DFT results

crystal  theory  VBO (SrCN2 relative to MgAl2O4) [eV]  CBO (SrCN2 relative to MgAl2O4) [eV]
R-3m SrCN2(01-12) on Fd-3m MgAl2O4(110)  r2SCAN+rVV10 with HSE06 band edges  1.66  -1.20